{"compound": "a-Ga-Zn-O (cation ratio Ga:Zn = 1:5)", "system": "O atom (neighbours Ga at 1.80 Å (which has 3 O), Ga at 1.86 Å (4 O), Zn at 1.99 Å (4 O); 2.76 Å from the defect) at an O vacancy (charge +2; the missing O was bonded to 2 Ga and 1 Zn; nearest metals Ga at 2.1 Å, Zn at 2.6 Å, Zn at 3.0 Å, Ga at 3.3 Å and Zn at 3.4 Å), broadened by 1 eV, energy scale aligned to the experimental peak of ZnO", "method": "LAK with a full core hole on r²SCAN geometries", "remark": "not checked against measurements; a learned potential made the glass", "maximum cross-section σ_max of the 1st of 3 O K-edge absorption peaks [Mb]": 0.65, "maximum cross-section σ_max of O K-edge absorption peak 2 of 3 [Mb]": 0.99, "oxygen K-edge X-ray absorption cross section at peak 3 of 3 [Mb]": 0.43}
{"compound": "a-In-Ga-O (cation ratio In:Ga = 1:2)", "system": "O atom (neighbours Ga at 1.80 Å (which has 4 O), Ga at 1.92 Å (4 O), In at 2.22 Å (6 O); 3.12 Å from the defect) at an O vacancy (charge 0; the missing O was bonded to 3 Ga; nearest metals Ga at 1.5 Å, Ga at 1.6 Å, Ga at 2.6 Å, In at 3.1 Å and Ga at 3.4 Å), broadened by 1 eV, energy scale aligned to the experimental peak of ZnO", "method": "r²SCAN with half a core hole", "remark": "not checked against measurements; a learned potential made the glass", "maximum cross-section σ_max of the 1st of 3 O K-edge absorption peaks [Mb]": 1.22, "maximum cross-section σ_max of O K-edge absorption peak 2 of 3 [Mb]": 1.15, "oxygen K-edge X-ray absorption cross section at peak 3 of 3 [Mb]": 0.50}
{"compound": "amorphous In-Ga-Zn oxide (In:Ga:Zn = 3:2:1)", "system": "O atom (neighbours Ga at 1.85 Å (which has 4 O), In at 2.12 Å (5 O), In at 2.25 Å (6 O)), defect-free, quenched sample 8, 1 eV broadening, energy scale calibrated to ZnO's measured peak", "method": "r²SCAN with a full core hole", "remark": "not checked against measurements; a learned potential made the glass", "maximum cross-section σ_max of the 1st of 3 O K-edge absorption peaks [Mb]": 1.01, "maximum cross-section σ_max of O K-edge absorption peak 2 of 3 [Mb]": 0.81, "oxygen K-edge X-ray absorption cross section at peak 3 of 3 [Mb]": 0.37}
{"compound": "a-InGaZnO4 model prepared by cooling at 270 K/ps", "system": "O atom (of a hydroxyl; neighbours Zn at 2.03 Å (which has 4 O), Zn at 2.07 Å (4 O), In at 2.33 Å (6 O); H at 0.965 Å; 0.97 Å from the defect) at interstitial H (charge +1; as a hydroxyl; nearest metals Zn at 2.6 Å, Zn at 2.6 Å, Zn at 2.7 Å, In at 2.9 Å and Ga at 3.1 Å), broadened by 1 eV, energy scale aligned to the experimental peak of ZnO", "method": "r²SCAN with half a core hole", "remark": "not checked against measurements; a learned potential made the glass", "maximum cross-section σ_max of the 1st of 5 O K-edge absorption peaks [Mb]": 1.16, "maximum cross-section σ_max of O K-edge absorption peak 2 of 5 [Mb]": 1.13, "oxygen K-edge X-ray absorption cross section at peak 3 of 5 [Mb]": 0.75, "photoabsorption cross-section σ at O K-edge peak 4 of 5 [Mb]": 0.66, "photoabsorption cross-section σ at O K-edge peak 5 of 5 [Mb]": 0.52}
{"compound": "a-Ga-Zn-O (cation ratio Ga:Zn = 5:1)", "system": "O atom (neighbours Ga at 1.84 Å (which has 4 O), Ga at 1.90 Å (5 O), Ga at 2.05 Å (5 O)), no defects, quench #8, broadening = 1 eV, energy calibrated to expt. ZnO peak", "method": "LAK with a full core hole on r²SCAN geometries", "remark": "not checked against measurements; a learned potential made the glass", "maximum cross-section σ_max of the 1st of 3 O K-edge absorption peaks [Mb]": 1.01, "maximum cross-section σ_max of O K-edge absorption peak 2 of 3 [Mb]": 0.80, "oxygen K-edge X-ray absorption cross section at peak 3 of 3 [Mb]": 0.33}
{"compound": "a-In-Zn-O (cation ratio In:Zn = 5:1)", "system": "O atom (neighbours Zn at 2.07 Å (which has 5 O), In at 2.08 Å (5 O), In at 2.10 Å (6 O), In at 2.20 Å (6 O)), no defects, quench #1, broadening = 1 eV, energy calibrated to expt. ZnO peak", "method": "LAK with a full core hole on r²SCAN geometries", "remark": "not checked against measurements; a learned potential made the glass", "maximum cross-section σ_max of the 1st of 2 O K-edge absorption peaks [Mb]": 0.85, "maximum cross-section σ_max of O K-edge absorption peak 2 of 2 [Mb]": 0.68}
{"compound": "amorphous In-Zn oxide (In:Zn = 2:1)", "system": "O atom (neighbours In at 2.07 Å (which has 5 O), In at 2.13 Å (5 O), In at 2.15 Å (6 O)), defect-free, quenched sample 3, 1 eV broadening, energy scale calibrated to ZnO's measured peak", "method": "r²SCAN with half a core hole", "remark": "not checked against measurements; a learned potential made the glass", "maximum cross-section σ_max of the 1st of 3 O K-edge absorption peaks [Mb]": 1.23, "maximum cross-section σ_max of O K-edge absorption peak 2 of 3 [Mb]": 1.02, "oxygen K-edge X-ray absorption cross section at peak 3 of 3 [Mb]": 0.53}
{"compound": "amorphous Ga-Zn oxide (Ga:Zn = 2:1)", "system": "O atom (neighbours Ga at 1.85 Å (which has 5 O), Zn at 1.93 Å (4 O), Zn at 2.02 Å (4 O)), defect-free, quenched sample 5, 1 eV broadening, energy scale calibrated to ZnO's measured peak", "method": "r²SCAN with a full core hole", "remark": "not checked against measurements; a learned potential made the glass", "maximum cross-section σ_max of the 1st of 3 O K-edge absorption peaks [Mb]": 1.20, "maximum cross-section σ_max of O K-edge absorption peak 2 of 3 [Mb]": 0.53, "oxygen K-edge X-ray absorption cross section at peak 3 of 3 [Mb]": 0.46}
{"compound": "amorphous indium gallium zinc oxide with an atomic ratio of In:Ga:Zn = 10:1:1", "system": "O atom (neighbours Zn at 2.03 Å (which has 5 O), In at 2.11 Å (5 O), In at 2.16 Å (6 O), In at 2.28 Å (7 O)), no defects, quench #6, broadening = 1 eV, energy calibrated to expt. ZnO peak", "method": "LAK with a full core hole on r²SCAN geometries", "remark": "not checked against measurements; a learned potential made the glass", "maximum cross-section σ_max of the 1st of 3 O K-edge absorption peaks [Mb]": 0.80, "maximum cross-section σ_max of O K-edge absorption peak 2 of 3 [Mb]": 0.79, "oxygen K-edge X-ray absorption cross section at peak 3 of 3 [Mb]": 0.47}
{"compound": "a-In-Zn-O (cation ratio In:Zn = 1:1)", "system": "mean spectrum of 8 random O atoms, no defects, quench #6, broadening = 1 eV, energy calibrated to expt. ZnO peak", "method": "r²SCAN with half a core hole", "remark": "not checked against measurements; a learned potential made the glass", "X-ray absorption cross section at the single peak of the oxygen K edge [Mb]": 1.03}
{"compound": "amorphous indium gallium zinc oxide with an atomic ratio of In:Ga:Zn = 2:1:3", "system": "mean spectrum of 8 random O atoms, no defects, quench #6, broadening = 1 eV, energy calibrated to expt. ZnO peak", "method": "LAK with a full core hole on r²SCAN geometries", "remark": "not checked against measurements; a learned potential made the glass", "maximum cross-section σ_max of the 1st of 2 O K-edge absorption peaks [Mb]": 0.96, "maximum cross-section σ_max of O K-edge absorption peak 2 of 2 [Mb]": 0.75}
{"compound": "a-In-Ga-O (cation ratio In:Ga = 3:1)", "system": "O atom (neighbours Ga at 1.97 Å (which has 6 O), In at 2.10 Å (5 O), In at 2.19 Å (6 O), In at 2.29 Å (6 O)), no defects, quench #7, broadening = 1 eV, energy calibrated to expt. ZnO peak", "method": "r²SCAN with a full core hole", "remark": "not checked against measurements; a learned potential made the glass", "maximum cross-section σ_max of the 1st of 2 O K-edge absorption peaks [Mb]": 1.13, "maximum cross-section σ_max of O K-edge absorption peak 2 of 2 [Mb]": 1.02}
{"compound": "amorphous In-Ga-Zn oxide (In:Ga:Zn = 5:1:6)", "system": "O atom (neighbours Zn at 1.92 Å (which has 4 O), In at 2.12 Å (6 O), Zn at 2.16 Å (5 O), In at 2.16 Å (5 O)), defect-free, quenched sample 7, 1 eV broadening, energy scale calibrated to ZnO's measured peak", "method": "LAK with a full core hole on r²SCAN geometries", "remark": "not checked against measurements; a learned potential made the glass", "maximum cross-section σ_max of the 1st of 3 O K-edge absorption peaks [Mb]": 0.78, "maximum cross-section σ_max of O K-edge absorption peak 2 of 3 [Mb]": 0.77, "oxygen K-edge X-ray absorption cross section at peak 3 of 3 [Mb]": 0.40}
{"compound": "a-In-Zn-O (cation ratio In:Zn = 1:2)", "system": "O atom (neighbours Zn at 1.88 Å (which has 3 O), In at 2.16 Å (5 O), In at 2.23 Å (6 O), In at 2.51 Å (6 O); 2.62 Å from the defect) at an O vacancy (charge +2; the missing O was bonded to 2 In and 2 Zn; nearest metals In at 2.2 Å, Zn at 2.3 Å, Zn at 2.4 Å, In at 2.6 Å and Zn at 3.4 Å), broadened by 1 eV, energy scale aligned to the experimental peak of ZnO", "method": "r²SCAN with a full core hole", "remark": "not checked against measurements; a learned potential made the glass; includes a lasting rearrangement of the glass", "maximum cross-section σ_max of the 1st of 3 O K-edge absorption peaks [Mb]": 0.91, "maximum cross-section σ_max of O K-edge absorption peak 2 of 3 [Mb]": 0.71, "oxygen K-edge X-ray absorption cross section at peak 3 of 3 [Mb]": 0.66}
{"compound": "amorphous In-Ga-Zn oxide (In:Ga:Zn = 2:3:1)", "system": "O atom (neighbours Ga at 1.79 Å (which has 4 O), In at 2.09 Å (6 O); 3.47 Å from the defect) at an O vacancy (charge +2; the missing O was bonded to 1 In, 1 Ga and 1 Zn; nearest metals In at 2.8 Å, Zn at 2.9 Å, Ga at 3.1 Å, In at 3.3 Å and Ga at 3.5 Å), 1 eV broadening, energy scale calibrated to ZnO's measured peak", "method": "r²SCAN with a full core hole", "remark": "not checked against measurements; a learned potential made the glass; includes a lasting rearrangement of the glass", "maximum cross-section σ_max of the 1st of 3 O K-edge absorption peaks [Mb]": 1.05, "maximum cross-section σ_max of O K-edge absorption peak 2 of 3 [Mb]": 0.70, "oxygen K-edge X-ray absorption cross section at peak 3 of 3 [Mb]": 0.45}
{"compound": "amorphous In-Ga-Zn oxide (In:Ga:Zn = 1:3:2)", "system": "O atom (neighbours Ga at 1.81 Å (which has 4 O), Ga at 1.86 Å (4 O), Zn at 1.97 Å (4 O)), defect-free, quenched sample 6, 1 eV broadening, energy scale calibrated to ZnO's measured peak", "method": "r²SCAN with a full core hole", "remark": "not checked against measurements; a learned potential made the glass", "maximum cross-section σ_max of the 1st of 2 O K-edge absorption peaks [Mb]": 1.03, "maximum cross-section σ_max of O K-edge absorption peak 2 of 2 [Mb]": 1.00}
{"compound": "amorphous indium gallium zinc oxide with an atomic ratio of In:Ga:Zn = 1:4:1", "system": "O atom (neighbours Ga at 1.81 Å (which has 4 O), Ga at 1.86 Å (5 O), In at 2.38 Å (6 O)), no defects, quench #8, broadening = 1 eV, energy calibrated to expt. ZnO peak", "method": "LAK with a full core hole on r²SCAN geometries", "remark": "not checked against measurements; a learned potential made the glass", "X-ray absorption cross section at the single peak of the oxygen K edge [Mb]": 1.26}
{"compound": "a-In-Ga-O (cation ratio In:Ga = 2:1)", "system": "O atom (neighbours In at 2.10 Å (which has 6 O), In at 2.12 Å (5 O), In at 2.21 Å (6 O), Ga at 2.29 Å (5 O)), no defects, quench #5, broadening = 1 eV, energy calibrated to expt. ZnO peak", "method": "r²SCAN with half a core hole", "remark": "not checked against measurements; a learned potential made the glass", "maximum cross-section σ_max of the 1st of 4 O K-edge absorption peaks [Mb]": 1.30, "maximum cross-section σ_max of O K-edge absorption peak 2 of 4 [Mb]": 0.78, "oxygen K-edge X-ray absorption cross section at peak 3 of 4 [Mb]": 0.90, "photoabsorption cross-section σ at O K-edge peak 4 of 4 [Mb]": 0.63}
{"compound": "a-Ga-Zn-O (cation ratio Ga:Zn = 1:1)", "system": "O atom (neighbours Ga at 1.82 Å (which has 4 O), Zn at 1.91 Å (4 O), Zn at 2.04 Å (4 O)), no defects, quench #7, broadening = 1 eV, energy calibrated to expt. ZnO peak", "method": "r²SCAN with a full core hole", "remark": "not checked against measurements; a learned potential made the glass", "maximum cross-section σ_max of the 1st of 3 O K-edge absorption peaks [Mb]": 0.91, "maximum cross-section σ_max of O K-edge absorption peak 2 of 3 [Mb]": 1.11, "oxygen K-edge X-ray absorption cross section at peak 3 of 3 [Mb]": 0.42}
{"compound": "a-In-Zn-O (cation ratio In:Zn = 1:5)", "system": "O atom (neighbours Zn at 1.84 Å (which has 3 O), Zn at 1.96 Å (4 O), Zn at 1.99 Å (3 O), Zn at 2.03 Å (4 O); 1.88 Å from the defect) at an O vacancy (charge 0; the missing O was bonded to 1 In and 4 Zn; nearest metals Zn at 1.7 Å, Zn at 1.7 Å, In at 2.3 Å, Zn at 2.3 Å and Zn at 2.4 Å), broadened by 1 eV, energy scale aligned to the experimental peak of ZnO", "method": "r²SCAN with half a core hole", "remark": "not checked against measurements; a learned potential made the glass; it may ionize in a larger cell", "maximum cross-section σ_max of the 1st of 4 O K-edge absorption peaks [Mb]": 0.52, "maximum cross-section σ_max of O K-edge absorption peak 2 of 4 [Mb]": 0.84, "oxygen K-edge X-ray absorption cross section at peak 3 of 4 [Mb]": 1.13, "photoabsorption cross-section σ at O K-edge peak 4 of 4 [Mb]": 0.57}
{"compound": "a-Ga-Zn-O (cation ratio Ga:Zn = 1:2)", "system": "O atom (neighbours Ga at 1.83 Å (which has 4 O), Zn at 1.94 Å (4 O), Zn at 2.01 Å (4 O)), no defects, quench #6, broadening = 1 eV, energy calibrated to expt. ZnO peak", "method": "r²SCAN with a full core hole", "remark": "not checked against measurements; a learned potential made the glass", "maximum cross-section σ_max of the 1st of 4 O K-edge absorption peaks [Mb]": 1.03, "maximum cross-section σ_max of O K-edge absorption peak 2 of 4 [Mb]": 0.92, "oxygen K-edge X-ray absorption cross section at peak 3 of 4 [Mb]": 0.51, "photoabsorption cross-section σ at O K-edge peak 4 of 4 [Mb]": 0.41}
{"compound": "amorphous indium gallium zinc oxide with an atomic ratio of In:Ga:Zn = 1:1:4", "system": "O atom (neighbours Zn at 1.92 Å (which has 4 O), Zn at 2.04 Å (4 O), Ga at 2.08 Å (4 O), In at 2.12 Å (5 O); 2.49 Å from the defect) at an O vacancy (charge 0; the missing O was bonded to 2 Ga and 2 Zn; nearest metals Ga at 1.5 Å, Ga at 1.6 Å, Zn at 2.5 Å, Zn at 2.8 Å and Zn at 3.3 Å), broadened by 1 eV, energy scale aligned to the experimental peak of ZnO", "method": "LAK with a full core hole on r²SCAN geometries", "remark": "not checked against measurements; a learned potential made the glass; includes a lasting rearrangement of the glass", "maximum cross-section σ_max of the 1st of 2 O K-edge absorption peaks [Mb]": 0.95, "maximum cross-section σ_max of O K-edge absorption peak 2 of 2 [Mb]": 0.65}
{"compound": "amorphous In-Ga-Zn oxide (In:Ga:Zn = 3:1:2)", "system": "O atom (of a hydroxyl; neighbours In at 2.12 Å (which has 5 O), In at 2.14 Å (5 O); H at 0.981 Å; 0.98 Å from the defect) at interstitial H (charge +1; as a hydroxyl; nearest metals In at 2.6 Å, In at 2.7 Å, In at 2.7 Å, Zn at 2.9 Å and Ga at 3.0 Å), 1 eV broadening, energy scale calibrated to ZnO's measured peak", "method": "r²SCAN with half a core hole", "remark": "not checked against measurements; a learned potential made the glass; the structure isn't a minimum in HSE06", "maximum cross-section σ_max of the 1st of 3 O K-edge absorption peaks [Mb]": 0.74, "maximum cross-section σ_max of O K-edge absorption peak 2 of 3 [Mb]": 1.32, "oxygen K-edge X-ray absorption cross section at peak 3 of 3 [Mb]": 0.49}
{"compound": "amorphous indium gallium zinc oxide with an atomic ratio of In:Ga:Zn = 1:1:2", "system": "O atom (neighbours Zn at 1.90 Å (which has 4 O), Zn at 2.02 Å (4 O), In at 2.11 Å (6 O), In at 2.20 Å (6 O)), no defects, quench #7, broadening = 1 eV, energy calibrated to expt. ZnO peak", "method": "r²SCAN with half a core hole", "remark": "not checked against measurements; a learned potential made the glass", "maximum cross-section σ_max of the 1st of 2 O K-edge absorption peaks [Mb]": 0.97, "maximum cross-section σ_max of O K-edge absorption peak 2 of 2 [Mb]": 1.21}